Mg5TiPt6 (Immm)
functional: r2SCAN
Vzz(Ti): -1.52 ×10²¹ V/m²
titanium electric field gradient (EFG) asymmetry parameter: 0.93
absolute value of eQV_zz/h at the titanium nucleus: 9.07 MHz
position of the highest-frequency peak in the titanium NQR spectrum: 1.76 MHz

Ra3CoNb2O9 (P-3m1)
functional: r2SCAN+U
Vzz(Co): 9.10 ×10²¹ V/m²
cobalt electric field gradient (EFG) asymmetry parameter: 0.09
absolute value of eQV_zz/h at the cobalt nucleus: 92.4 MHz
position of the highest-frequency peak in the cobalt NQR spectrum: 19.8 MHz
Vzz(Nb): 0.91 ×10²¹ V/m²
niobium electric field gradient (EFG) asymmetry parameter: 0.21

W(PO4)2 (P-3m1)
functional: r2SCAN+rVV10
Vzz(W): 7.96 ×10²¹ V/m²
tungsten electric field gradient (EFG) asymmetry parameter: 0.00
Vzz(P): -7.15 ×10²¹ V/m²
phosphorus electric field gradient (EFG) asymmetry parameter: 0.00

Hf4SnSi (P4/mcc)
functional: r2SCAN
Vzz(Si): 4.77 ×10²¹ V/m²
silicon electric field gradient (EFG) asymmetry parameter: 0.00

Na3LiNiSeO6 (C2)
functional: r2SCAN+U
Vzz(Li): 0.099 ×10²¹ V/m²
lithium electric field gradient (EFG) asymmetry parameter: 0.01
absolute value of eQV_zz/h at the lithium nucleus: 0.096 MHz
position of the highest-frequency peak in the lithium NQR spectrum: 0.048 MHz
Vzz(Ni): 0.67 ×10²¹ V/m²
nickel electric field gradient (EFG) asymmetry parameter: 0.35

Mg2TiTa2O8 (C2/c)
functional: r2SCAN+U
Vzz(Mg): 1.58 ×10²¹ V/m²
magnesium electric field gradient (EFG) asymmetry parameter: 0.58
absolute value of eQV_zz/h at the magnesium nucleus: 7.60 MHz
position of the highest-frequency peak in the magnesium NQR spectrum: 2.16 MHz
Vzz(Ti): 5.04 ×10²¹ V/m²
titanium electric field gradient (EFG) asymmetry parameter: 0.69

CsAg2IBr2 (P2_1/m)
functional: r2SCAN+rVV10
Vzz(Cs): 3.32 ×10²¹ V/m²
cesium electric field gradient (EFG) asymmetry parameter: 0.56
absolute value of eQV_zz/h at the cesium nucleus: 0.276 MHz
position of the highest-frequency peak in the cesium NQR spectrum: 0.057 MHz
Vzz(Ag): 3.44 ×10²¹ V/m²
silver electric field gradient (EFG) asymmetry parameter: 0.64

KPaNb2O8 (P-3m1)
functional: r2SCAN
Vzz(K): -1.84 ×10²¹ V/m²
potassium electric field gradient (EFG) asymmetry parameter: 0.00
absolute value of eQV_zz/h at the potassium nucleus: 2.69 MHz
position of the highest-frequency peak in the potassium NQR spectrum: 1.34 MHz
Vzz(Pa): -30.0 ×10²¹ V/m²
protactinium electric field gradient (EFG) asymmetry parameter: 0.00

Sr6P3O (Cmc21)
functional: r2SCAN+rVV10
Vzz(O): -1.21 ×10²¹ V/m²
oxygen electric field gradient (EFG) asymmetry parameter: 0.03
absolute value of eQV_zz/h at the oxygen nucleus: 0.749 MHz
position of the highest-frequency peak in the oxygen NQR spectrum: 0.225 MHz

SrTaF7 (P2_1/m)
functional: r2SCAN
Vzz(Sr): 1.41 ×10²¹ V/m²
strontium electric field gradient (EFG) asymmetry parameter: 0.97
absolute value of eQV_zz/h at the strontium nucleus: 10.4 MHz
position of the highest-frequency peak in the strontium NQR spectrum: 1.59 MHz
Vzz(Ta): -8.40 ×10²¹ V/m²
tantalum electric field gradient (EFG) asymmetry parameter: 0.27

LaMgPt2Ga (I-4m2)
functional: r2SCAN
Vzz(La): 12.1 ×10²¹ V/m²
lanthanum electric field gradient (EFG) asymmetry parameter: 0.00
absolute value of eQV_zz/h at the lanthanum nucleus: 60.0 MHz
position of the highest-frequency peak in the lanthanum NQR spectrum: 12.9 MHz
Vzz(Mg): -0.12 ×10²¹ V/m²
magnesium electric field gradient (EFG) asymmetry parameter: 0.00

SrLa2SnO (P4/mmm)
functional: r2SCAN+rVV10
Vzz(Sr): -4.21 ×10²¹ V/m²
strontium electric field gradient (EFG) asymmetry parameter: 0.00
absolute value of eQV_zz/h at the strontium nucleus: 31.0 MHz
position of the highest-frequency peak in the strontium NQR spectrum: 5.17 MHz
Vzz(La): -13.5 ×10²¹ V/m²
lanthanum electric field gradient (EFG) asymmetry parameter: 0.31

CaPdCuAl (R3m)
functional: r2SCAN
Vzz(Al): 4.32 ×10²¹ V/m²
aluminum electric field gradient (EFG) asymmetry parameter: 0.00
absolute value of eQV_zz/h at the aluminum nucleus: 15.3 MHz
position of the highest-frequency peak in the aluminum NQR spectrum: 4.60 MHz

TlBaYBr6 (P-31c)
functional: r2SCAN+rVV10
Vzz(Y): 0.37 ×10²¹ V/m²
yttrium electric field gradient (EFG) asymmetry parameter: 0.00
Vzz(Br): 8.57 ×10²¹ V/m²
bromine electric field gradient (EFG) asymmetry parameter: 0.96
absolute value of eQV_zz/h at the bromine nucleus: 63.9 MHz
position of the highest-frequency peak in the bromine NQR spectrum: 36.6 MHz

LaMn2Al2C (P4/mmm)
functional: r2SCAN
Vzz(C): 3.02 ×10²¹ V/m²
carbon electric field gradient (EFG) asymmetry parameter: 0.00

Y3RuSi3 (C2/m)
functional: r2SCAN
Vzz(Ru): -3.90 ×10²¹ V/m²
ruthenium electric field gradient (EFG) asymmetry parameter: 0.90
absolute value of eQV_zz/h at the ruthenium nucleus: 43.3 MHz
position of the highest-frequency peak in the ruthenium NQR spectrum: 11.7 MHz